Compound & Space group & Method & Result \\
\hline
TiLi$_{2}$N$_{2}$ & P$\bar{3}$m1 & DFT-PBEsol & minimum optical phonon frequency ω$_{min}$ at the Γ point (imaginary modes negative) 137.3 cm-1 \\
Mo$_{4}$V$_{3}$Ta & Pmmm & PET-OMat-S (machine-learned potential) & shear modulus (VRH average) 53.98 GPa; E$_{Hill}$ 149.5 GPa; ν$_{H}$ 0.385; isotropic aggregate V$_{P}$ 5.416 km s⁻¹; transverse acoustic velocity v$_{T}$ in polycrystalline form 2.341 km s⁻¹; Debye temperature from elastic constants 318.4 K \\